Simulation summary

According to HSE, MgHg2Zn2Te5 (100) in Imm2 (6.7 Å thick) has an average nearest-neighbor distance of 2.703 Å, a geometric slab thickness excluding atomic radii of 5.064 Å and a min. internuclear distance of 2.619 Å.
At the GGA-PBEsol level, Ta2CoAl3 (10-10) in P63/mmc (13.2 Å thick) shows an average nearest-neighbor distance of 2.553 Å, a geometric slab thickness excluding atomic radii of 11.92 Å and a min. internuclear distance of 2.414 Å.
According to GGA-PBEsol, SrSbS2I (010) in P21/m (10.5 Å thick) has an average nearest-neighbor distance of 2.692 Å, a geometric slab thickness excluding atomic radii of 8.460 Å and a min. internuclear distance of 2.400 Å.
According to HSE, the (010) surface of Fr2Na3Br5 in C2/m (9.3 Å film) has an average nearest-neighbor distance of 2.976 Å, a geometric slab thickness excluding atomic radii of 7.681 Å and a min. internuclear distance of 2.763 Å.
At the r²SCAN level, the (001) surface of Mn2Pd3 in I4/mmm (15.5 Å film) (remark: not the ground state) shows an average nearest-neighbor distance of 2.641 Å, a geometric slab thickness excluding atomic radii of 14.22 Å and a min. internuclear distance of 2.611 Å.
According to r²SCAN, Pd4Te (110) in P-421c (15.2 Å thick) has an average nearest-neighbor distance of 2.619 Å, a geometric slab thickness excluding atomic radii of 13.66 Å and a min. internuclear distance of 2.569 Å.
According to GGA-PBEsol, a (100) film of W3MoC4 (t_film ≈ 7 Å, surface ∥ parent {11-20}_hex, Cr replacing the outermost Mo) has an average nearest-neighbor distance of 2.081 Å, a thickness between the outermost atoms of 5.572 Å and a nearest-neighbour separation between a substitutional atom and the host film of 1.927 Å.
At the HSE level, BaSrAgBi (110) in F-43m (8.6 Å thick) shows an average nearest-neighbor distance of 3.495 Å, a geometric slab thickness excluding atomic radii of 5.989 Å and a min. internuclear distance of 3.438 Å.